Formula, Case, Functional, Remark, NQCC C_Q for ¹⁷O [MHz], Quadrupolar asymmetry
a-InGaZnO4, "O atom (bonded to 1 In and 2 Ga; 3.14 Å from the defect) at an O vacancy (charge +2; the missing O was bonded to 3 In and 1 Ga; nearest metals Ga at 2.1 Å, In at 2.3 Å, In at 2.4 Å, In at 2.5 Å and Zn at 3.1 Å)", r2SCAN, such values missed their lab check; a learned potential made the glass; includes a lasting rearrangement of the glass, 5.02, 0.59